| Formula | Space group | Functional | B0 [GPa] | experimental value |
|---|---|---|---|---|
| wurtzite AlP | P63mc | PBE | 83 | AlP (F-43m): bulk modulus = 95 GPa |